{"formula": "BaSb2O6", "sg": "P-31m", "xc": "DFT (r2SCAN)", "density [g/cm³]": 5.56, "energy above competing phases [meV/atom]": -155, "cohesive energy [eV/atom]": 4.76}
{"formula": "CaMgSi", "sg": "Pnma", "xc": "r2SCAN+rVV10", "density [g/cm³]": 2.26, "energy above competing phases [meV/atom]": -80, "cohesive energy [eV/atom]": 3.46}
{"formula": "Au4V", "sg": "I4/m", "xc": "DFT (r2SCAN)", "density [g/cm³]": 16.33, "energy above competing phases [meV/atom]": 19, "cohesive energy [eV/atom]": 3.73, "states at Fermi level [per eV per atom]": 0.41}
{"formula": "CoFe4O8Zn", "sg": "F-43m", "xc": "r2SCAN+U", "density [g/cm³]": 5.23, "energy above competing phases [meV/atom]": 6}